formula & system & method & remark & thermodynamic transition level +1/0 above the valence band edge for +2% biaxial strain on (001), in the most stable defect orientation [eV] \\
\hline
c-elemental silicon & antimony on a lattice site neighboring tellurium on a lattice site (SbSi–TeSi), charge-state-specific ground-state geometry & HSE06 & a charge isn't stable at this strain & 0.844 \\